{"formula": "wurtzite MgSe", "case": "-4.5% biaxial strain in the (10-10) plane, other dimensions held", "xc": "PBEsol+D3(BJ)+SOC", "lowest optical phonon at the zone centre (negative if imaginary) [cm⁻¹]": 36.36}
{"formula": "CaMgTe2", "sg": "R-3m, no. 166", "xc": "PBEsol", "lowest optical phonon at the zone centre (negative if imaginary) [cm⁻¹]": 81.52, "mean electronic relative permittivity": 7.672, "mean linear thermal expansion coefficient at 300 K [10⁻⁶/K]": 16.51, "thermal expansion coefficient across the c axis at 300 K [10⁻⁶/K]": 17.16, "thermal expansion coefficient along the c axis at 300 K [10⁻⁶/K]": 15.21, "mean Grüneisen parameter at 300 K": 1.592}
{"formula": "HfZrCo2As2", "sg": "P-4m2, no. 115", "xc": "PET-OMat-S (machine-learned potential)", "lowest optical phonon at the zone centre (negative if imaginary) [cm⁻¹]": 119.2}
{"formula": "BaSiN2", "sg": "I-42d, no. 122", "xc": "PBEsol", "lowest optical phonon at the zone centre (negative if imaginary) [cm⁻¹]": 82.76, "mean electronic relative permittivity": 6.186, "long-wavelength refractive index (mean over directions)": 2.487, "birefringence (extraordinary less ordinary index)": -0.112}
{"formula": "InGaAl2N3Sb", "sg": "Pm, no. 6", "xc": "PET-MAD-S 1.6 (machine-learned potential)", "lowest optical phonon at the zone centre (negative if imaginary) [cm⁻¹]": -29.62}
{"formula": "K2CdSiS4", "sg": "I-42m, no. 121", "xc": "r2SCAN", "lowest optical phonon at the zone centre (negative if imaginary) [cm⁻¹]": 75.03}
{"formula": "YMgRh2Ge2", "sg": "P-3m1", "xc": "PET-OMat-S (machine-learned potential)", "lowest optical phonon at the zone centre (negative if imaginary) [cm⁻¹]": 113.5}
{"formula": "Y2Mn2CoNiGe4", "sg": "C222", "xc": "PBEsol", "lowest optical phonon at the zone centre (negative if imaginary) [cm⁻¹]": 85.48}
{"formula": "CrFeIr2", "sg": "I-4m2, no. 119", "xc": "HSE06", "lowest optical phonon at the zone centre (negative if imaginary) [cm⁻¹]": 110.1}
{"formula": "TiMoCN", "sg": "R-3m, no. 166", "xc": "PET-OMAD-S (machine-learned potential)", "lowest optical phonon at the zone centre (negative if imaginary) [cm⁻¹]": 90.73}
{"formula": "LaNiAl4Ge2", "sg": "R-3m", "xc": "r2SCAN", "lowest optical phonon at the zone centre (negative if imaginary) [cm⁻¹]": 84.23}
{"formula": "HfTa2Pt2S10", "sg": "C2/m, no. 12", "case": "+0.75% biaxial strain in the (100) plane", "xc": "r²SCAN+D3(BJ)", "lowest optical phonon at the zone centre (negative if imaginary) [cm⁻¹]": 44.56}
{"formula": "Ti2RuZn", "sg": "P4/mmm, no. 123", "xc": "PBEsol", "lowest optical phonon at the zone centre (negative if imaginary) [cm⁻¹]": 156.8, "resistivity from phonons at 300 K (in the basal plane) [μΩ cm]": 22.27, "resistivity from phonons at 300 K (along c) [μΩ cm]": 20.28, "electron-phonon coupling constant λ": 0.188, "electrons' mean free path at 300 K [nm]": 10.15}
{"formula": "Ga4NP2As", "sg": "R3m, no. 160", "xc": "r2SCAN", "lowest optical phonon at the zone centre (negative if imaginary) [cm⁻¹]": 60.22}
{"formula": "CuCdI3", "sg": "C2/m, no. 12", "xc": "HSE06+D3(BJ)", "lowest optical phonon at the zone centre (negative if imaginary) [cm⁻¹]": 22.82}
{"formula": "Pb3SnSe4", "sg": "R-3m, no. 166", "case": "-3% biaxial strain in the (0001) plane", "xc": "PBEsol", "lowest optical phonon at the zone centre (negative if imaginary) [cm⁻¹]": 41.50}